Computed values

According to PBEsol, Sc₅Sb₄Bi [Immm] has a density of states N(E) averaged over approximately E_F ± 0.4 eV of 0.222 states/eV per atom.